Simulation summary

interstitial O in amorphous In-Ga-Zn oxide (In:Ga:Zn = 4:1:1), at a site where it rests at charge 0 as a peroxide ion, with O bonded to In at 2.32 Å, In at 2.35 Å, Zn at 2.49 Å, and O bonded to In at 2.24 Å, In at 2.27 Å, In at 2.62 Å | HSE06 (remark: a learned potential made the glass; not checked against measurements, and a related check on crystals missed; a single hole may be bound too weakly; one site in one model; includes a lasting rearrangement of the glass) | correlation energy U including structural relaxation: -1.04 eV
reaction Cu(P(CH3)3)(acac)* → Cu(acac)* + P(CH3)3* on Al/Cu-terminated η2-CuAl(001) (axes b < c < a), acac: acetylacetonate | optB88-vdW//rev-vdW-DF2 (remark: this method puts whole depositions too far uphill) | Δ$_r$E for separately adsorbed species: -0.40 eV
TaN(100) (cubic, clean, distorted), surface N atom (bonded to 5 Ta, and to In of the adsorbate; 0.6 Å below the adsorbate-free surface's top heavy atom) beside intact adsorbed InMe3, adsorption density 0.65 nm⁻² | PBEsol ΔSCF on r2SCAN+rVV10 geometries (remark: its lab check passed, but had no case like this; the thin slab distorts; the surface is metastable, as it has a lower form; the slab is probably too thin, so it may be 0.4 eV off; at best metastable, as a reacted form is lower) | BE(N 1s) relative to the Fermi edge with single-line experimental calibration: 397.83 eV | N 1s BE shift from the substrate signal: -0.81 eV
cubic magnesia (space group Fm$\bar{3}$m), Ga–Li defect pair (GaMg–LiMg), defect charge -1, electron spin 1/2, point symmetry close to C_2v | HSE06 (remark: this charge is never the stable one) | total gallium spin population: 0.40 electrons | total lithium spin population: 0.00 electrons | total magnesium spin population: 0.09 electrons | total oxygen spin population: 0.51 electrons
orthorhombic titanium disilicide (space group Fddd), off-center substitutional Cl at the Ti site, cell axes in order of increasing length a, b, c | r2SCAN (remark: not checked against measurements; a lower pair with a displaced host atom isn't counted; only metastable, as the same atoms are lower as a pair) | defect formation energy relative to the lowest-energy Cl site at the Ti-rich limit where a native defect becomes spontaneous: 5.18 eV | formation energy relative to the most stable Cl site, at the midpoint of the chemical potential range: 2.43 eV
(01$\bar{1}$2)-oriented InF$_3$ surface, top In atom (originally bonded to 6 F) carrying 2 N2H4, A = 1.17 nm² per surface cell | r2SCAN+rVV10 (remark: a state may be metastable) | atoms-in-molecules (AIM) Bader charge of In: 2.08 e | total Bader charge of the ligands: 0.54 e | outward displacement of the In atom: 1.33 Å | shortest bond length between the In atom and the surface: 2.11 Å | remaining back-bond count of the In atom to the surface: 3
substitutional Al on the Si site near the Si$_3$N$_4$ surface covered with SiO$_2$, at a depth of 1.1 Å in amorphous SiO$_2$ from interface 2, with 1 N and 3 O nearest neighbors | HISS (remark: one site in one model; the same calculation in HSE06 missed its lab check) | (0/-1) charge transition level above the VBM of amorphous Si$_3$N$_4$: 0.57 eV
glassy GeS$_2$, reaction S-S + H2O → S-OH + H-S of one molecule with one S-S bond, typical homopolar bond of 2.05 Å, target S with 1 S and 1 Ge neighbours, departing S with 1 S and 1 Ge neighbours, making 101° with the bond | r2SCAN+rVV10 (remark: a learned potential made the glass) | zero-point vibrational energy correction for the pre-reactive complex with respect to the separated molecule and glass: 0.06 eV | reaction-energy zero-point correction ΔZPE (free gas and pristine glass as reference): 0.02 eV